Simulation summary

* bare Mo(110), bis(ethylbenzene)molybdenum adsorbed on a full inhibitor layer of acetylacetone (enol) (bound by Hacac → C5H7O2* + ½ H2; 3.3 per nm²), less one molecule per cell,, 1.54 nm² cell: r2SCAN+rVV10 interatomic distance of the closest molecule–inhibitor hydrogen–hydrogen pair 2.00 angstrom, precursor Mo height relative to the top of the undisturbed layer (highest heavy atom) 2.9 angstrom, Bader charge of the adsorbate 0.15 e
* reaction Ti(CH3CH(CH3)O)* → Ti* + CH3CH(CH3)O* on Al-terminated γ-TiAl(110): RPBE//rev-vdW-DF2 activation energy (E_a) relative to the adsorbed reactant state 1.11 eV
* m-zirconia, Ge_Zr, charge +1, spin 1/2, about C1 symmetry, nucleus: Zr with 7 O at 2.02 to 2.29 Å, 2.14 Å from the atom with the most spin: r2SCAN on HSE06 geometries C_Q(⁹¹Zr) -23.6 MHz, site spin magnetisation (Voronoi-cell integration) -0.014 electrons
* dissociative attachment process e + YBr2 → Br + YBr⁻ in the gas phase: r2SCAN-D4//ωB97X-D3(BJ) (remark: not checked against measurements) minimum energy thermochemically required for the reaction at 0 K 3.67 eV
* diamond cubic Si (Fd-3m), Sb on Si's site, charge +1, no free-carrier scattering, 1e20 defects/cm³: HSE06 (partly with r2SCAN force constants) + T-matrix and Boltzmann transport (remark: the same calculation in r2SCAN missed its lab check on dopants that give free carriers) lattice thermal conductivity at 300 K with a boundary scattering length of 20 nm 13.9 W/mK, lattice thermal conductivity at 300 K with a boundary scattering length of 100 nm 27.2 W/mK, lattice thermal conductivity at 300 K with a boundary scattering length of 1000 nm 41.6 W/mK
* beta-silicon nitride, Vac_N, charge +3, on the N site with 3 Si at 1.73 Å, atom: Si with 3 N at 1.66 Å, 2.4 Å from the defect: HSE06 ΔSCF on r2SCAN geometries (remark: such values missed their lab check; the frozen core may make Si's shifts 10 to 20% too large) change in silicon 2p binding energy from its perfect-crystal value 2.25 eV
* YHg3 (P63/mmc), r2SCAN structure: r2SCAN+SOC Fermi velocity averaged over the Fermi surface 6.93 ×10⁵ m/s
* TiN(100) (bare) versus OH-terminated a-Al2O3 at 7.2 per nm², initial uptake of WF6 after the inhibitor aniline (100 Pa; a full layer wherever it stays), precursor partial pressure 10 Pa: transition-state theory on rev-vdW-DF2//r2SCAN+rVV10 (no better than guessing on published processes) (remark: this method missed its lab check on sticking probabilities; first steps on ideal surfaces, not a film's selectivity; one patch of a glass that a learned potential made; the limits are for a further step that takes 1 s or no time; the slab has a lower form; this approach missed its lab check on selectivity; uptake on TiN(100) is rough) lower bound on log₁₀(r_TiN(100)/r_Al2O3) at 250 °C -16.1, upper limit of log10 of the uptake rate on TiN(100) over that on Al2O3 at 250 °C -15.0